Calculated properties

CaMgAl4 [#216] by DFT (LDA) -> near-Fermi-level density of states (DOS, window half-width ≈ 0.4 eV) 0.487 states/eV per atom
CaV3Sb4 [Fmmm] by DFT-PBEsol -> near-Fermi-level density of states (DOS, window half-width ≈ 0.4 eV) 0.764 states/eV per atom
La2HfRuAs2O2 [#115] by DFT-PBEsol -> near-Fermi-level density of states (DOS, window half-width ≈ 0.4 eV) 0.270 states/eV per atom
Mg3ZrCu8 [#156], Co replacing Cu (site 1 of 4), substitution level 1/24 by r²SCAN+rVV10 -> near-Fermi-level density of states (DOS, window half-width ≈ 0.4 eV) 0.433 states/eV per atom, spin polarization around the Fermi energy -4.06 %, net spin magnetic moment per cell 1.846 Bohr magnetons, largest atomic spin magnetic moment 1.822 Bohr magnetons
Ba2SrAg [#160], neutral H interstitial, 28 atoms/cell by DFT (r2SCAN) -> near-Fermi-level density of states (DOS, window half-width ≈ 0.4 eV) 1.101 states/eV per atom
ZrNb3N4 [P-6m2], P substituting for N (next to 6 Nb), 1 in 16 by DFT-PBEsol -> near-Fermi-level density of states (DOS, window half-width ≈ 0.4 eV) 0.293 states/eV per atom
Nb3Rh7 [#2], neutral Nb-on-Rh antisite (site 1 of 4), 30 atoms/cell by HISS -> near-Fermi-level density of states (DOS, window half-width ≈ 0.4 eV) 0.467 states/eV per atom
Hf2MoN3 [#187], neutral vacant N site (site 2 of 3), 48 atoms/cell by r²SCAN+D3(BJ) -> near-Fermi-level density of states (DOS, window half-width ≈ 0.4 eV) 0.481 states/eV per atom
Hf2Zr16Zn3N3 [#1], two solute atoms near each other by DFT-PBEsol -> near-Fermi-level density of states (DOS, window half-width ≈ 0.4 eV) 0.847 states/eV per atom, energy of the pair relative to the two isolated defects -0.028 eV
Sr2Pt3Zn4In [#21], Cd replacing Zn (site 1 of 3), substitution level 1/12 by hybrid DFT (HSE06) -> near-Fermi-level density of states (DOS, window half-width ≈ 0.4 eV) 0.318 states/eV per atom
Ru2O5 [#15], S replacing O (site 2 of 3), substitution level 1/20 by BLYP -> near-Fermi-level density of states (DOS, window half-width ≈ 0.4 eV) 0.643 states/eV per atom
Y2Co3Ge [#194], neutral vacant Y site, 36 atoms/cell by optB86b-vdW (remark: doubtful) -> near-Fermi-level density of states (DOS, window half-width ≈ 0.4 eV) 1.057 states/eV per atom, net spin magnetic moment per cell 0.040 Bohr magnetons, largest atomic spin magnetic moment 0.877 Bohr magnetons
TaWMo2N4 [#5], neutral vacant Mo site (site 1 of 2), 24 atoms/cell by SOGGA -> near-Fermi-level density of states (DOS, window half-width ≈ 0.4 eV) 0.347 states/eV per atom
Zr8Sn2C4SbAs [#44] by DFT-PBEsol -> near-Fermi-level density of states (DOS, window half-width ≈ 0.4 eV) 0.411 states/eV per atom, alloy formation enthalpy from the P-6m2 parent compounds Zr4SnC2Sb and Zr4SnC2As 17.23 meV atom⁻¹
Co3Pd2 [#156], Ag replacing Pd (site 2 of 4), 8.33% Ag doping by DFT-PBEsol -> near-Fermi-level density of states (DOS, window half-width ≈ 0.4 eV) 0.977 states/eV per atom, spin polarization around the Fermi energy -62.89 %, net spin magnetic moment per cell 34.84 Bohr magnetons, largest atomic spin magnetic moment 1.933 Bohr magnetons
HfZr2CrN4 [I-4m2], neutral Hf vacancy, 32-atom cell by hybrid DFT (HSE06) -> near-Fermi-level density of states (DOS, window half-width ≈ 0.4 eV) 0.206 states/eV per atom, spin polarization around the Fermi energy 15.58 %, largest atomic spin magnetic moment 3.053 Bohr magnetons
CaY3Bi4 [#13] by r²SCAN+SOC -> near-Fermi-level density of states (DOS, window half-width ≈ 0.4 eV) 0.311 states/eV per atom
4H-NbSe2 [P-6m2], Al substituting for Nb (site 3 of 3), 1 in 12 by rVV10 -> near-Fermi-level density of states (DOS, window half-width ≈ 0.4 eV) 0.712 states/eV per atom
TiTaCo2 [P4/mmm], neutral Ta vacancy, 32-atom cell by hybrid DFT (HSE06) -> near-Fermi-level density of states (DOS, window half-width ≈ 0.4 eV) 0.456 states/eV per atom
Ta2NbWS8 [#156], Sc replacing Ta (site 2 of 2), substitution level 1/6 by hybrid DFT (HSE06) -> near-Fermi-level density of states (DOS, window half-width ≈ 0.4 eV) 0.403 states/eV per atom
Ti7VCN7 [#160], As replacing N (site 5 of 7), 4.76% As doping by DFT-PBEsol -> near-Fermi-level density of states (DOS, window half-width ≈ 0.4 eV) 0.441 states/eV per atom
TaMoS4 [#7] by DFT (LDA) -> near-Fermi-level density of states (DOS, window half-width ≈ 0.4 eV) 0.463 states/eV per atom
Ti3Fe8Al [#160] by DFT-PBEsol (remark: doubtful) -> near-Fermi-level density of states (DOS, window half-width ≈ 0.4 eV) 0.988 states/eV per atom, spin polarization around the Fermi energy -6.28 %, largest atomic spin magnetic moment 1.648 Bohr magnetons
Sr3Pt [P312], K substituting for Sr, 1 in 18 by r²SCAN+SOC -> near-Fermi-level density of states (DOS, window half-width ≈ 0.4 eV) 0.553 states/eV per atom
Ti5VPd3 [#42] by DFT-PBEsol -> near-Fermi-level density of states (DOS, window half-width ≈ 0.4 eV) 0.941 states/eV per atom, alloy formation enthalpy from the I4/mmm parent compounds Ti2Pd and V2Pd 7.475 meV atom⁻¹
CaAu6Ge2 [#123] by rMS-RPBEl -> near-Fermi-level density of states (DOS, window half-width ≈ 0.4 eV) 0.309 states/eV per atom
La4Al3O10 [I4/mmm], C substituting for O (site 3 of 4), 10% C by OFR2 -> near-Fermi-level density of states (DOS, window half-width ≈ 0.4 eV) 0.180 states/eV per atom
Ti2SiAs3 [#115], Ta replacing Ti, substitution level 1/8 by mBEEF -> near-Fermi-level density of states (DOS, window half-width ≈ 0.4 eV) 0.319 states/eV per atom
Hf2CuAs4 [#115] by DFT-PBEsol -> near-Fermi-level density of states (DOS, window half-width ≈ 0.4 eV) 0.238 states/eV per atom
TiTaCo5Pt [#25], Zr replacing Ta, substitution level 1/4 by DFT (r2SCAN) -> near-Fermi-level density of states (DOS, window half-width ≈ 0.4 eV) 0.864 states/eV per atom
Pd5In [#155], neutral vacant In site, 24 atoms/cell by rev-vdW-DF2 -> near-Fermi-level density of states (DOS, window half-width ≈ 0.4 eV) 1.391 states/eV per atom
Ba2WAlO6 [#139], neutral native O interstitial, 30 atoms/cell by HSEsol -> near-Fermi-level density of states (DOS, window half-width ≈ 0.4 eV) 0.123 states/eV per atom